tetragonal GaAl4As2Sb3 (#119) by r²SCAN -> formation energy -0.3 eV atom⁻¹
ZrPdGe (Pnma) by r²SCAN -> formation energy -1.0 eV atom⁻¹
rhombohedral Ca4MgTe5 (#166) by LDA (remark: doubtful: it includes the strain energy of another functional's geometry) -> formation energy -1.5 eV atom⁻¹
MgZr4Rh5 (P4/mmm) by HSE06 (remark: doubtful: it includes the strain energy of another functional's geometry) -> formation energy -0.9 eV atom⁻¹
tetragonal LaScP (#139) by r2SCAN+SOC (remark: doubtful: it includes the strain energy of another functional's geometry) -> formation energy -1.2 eV atom⁻¹
orthorhombic AuIn (#63) by PBEsol -> formation energy -0.2 eV atom⁻¹ [experimental value: AuIn (phase not stated): formation enthalpy = -10.8 kcal/mol, or -0.234 eV/atom (298.15 K)]
Na2Cu2CrTe4 (C2/m) by MACE-MPA-0 (machine-learned potential) -> formation energy -0.4 eV atom⁻¹
monoclinic Ge2Si5 (#12) by LDA (remark: doubtful: it includes the strain energy of another functional's geometry) -> formation energy 0.0 eV atom⁻¹
tetragonal LiCuAl2Se4 (#121) by HSE06 -> formation energy -1.0 eV atom⁻¹
hexagonal Zr2N2Te (#194) by LDA (remark: doubtful: it includes the strain energy of another functional's geometry) -> formation energy -1.9 eV atom⁻¹
trigonal HfTa3Mn8 (#156) by r2SCAN+rVV10 (remark: doubtful: it includes the strain energy of another functional's geometry) -> formation energy -0.1 eV atom⁻¹
tetragonal Fe8Sn (#139) by PBEsol -> formation energy 0.1 eV atom⁻¹
Co5Cu2 (P3m1) by WC (remark: doubtful: it includes the strain energy of another functional's geometry) -> formation energy 0.1 eV atom⁻¹
tetragonal BeCd3S4 (#121) by r²SCAN -> formation energy -0.9 eV atom⁻¹
monoclinic Hf3ZrNi4Ga2Sb2 (#5) by LDA (remark: doubtful: it includes the strain energy of another functional's geometry) -> formation energy -0.7 eV atom⁻¹
monoclinic La12Ag2AuZn6Al3 (#12) by HSE06 (remark: doubtful: it includes the strain energy of another functional's geometry) -> formation energy -0.4 eV atom⁻¹
orthorhombic Hf2NbPd15Si3 (#65) by PBEsol -> formation energy -0.7 eV atom⁻¹
orthorhombic ordered InAs0.5Sb0.5 (#26) by PET-OMAD-S+D3(BJ) (machine-learned potential) -> formation energy 0.0 eV atom⁻¹
hexagonal ScAuIn (#187) by HSE06 (remark: doubtful: it includes the strain energy of another functional's geometry) -> formation energy -0.6 eV atom⁻¹
trigonal PtCu4Ga (#164) by SevenNet-l3i5 (machine-learned potential) -> formation energy -0.2 eV atom⁻¹
trigonal HgZn2S2Te (#156) by BEEF-vdW (remark: doubtful: it includes the strain energy of another functional's geometry) -> formation energy -0.4 eV atom⁻¹
tetragonal Cs2ZnSnTe4 (#121) by r2SCAN+SOC (remark: doubtful: it includes the strain energy of another functional's geometry) -> formation energy -0.8 eV atom⁻¹
Y3Co2Sn3 (C2/m) by r²SCAN -> formation energy -0.5 eV atom⁻¹
monoclinic PtSSe (#12), nanosheet, layer number N = 1 by r²SCAN (remark: doubtful: it includes the strain energy of another functional's geometry) -> formation energy -0.4 eV atom⁻¹